With r2SCAN+rVV10, we obtain for a C atom (in C5MoO5; bonded to O and Mo) of reacted Mo(CO)6 (split into C5MoO5 (on Cu) and CO (on Cu)) on bare Cu(100) (coverage 0.99 per nm²) (remark: other products may be lower) a bond length C-O of 1.14 Å, a bond length C-Mo of 2.00 Å and a height above the adsorbate-free surface's top heavy atom of 4.1 Å.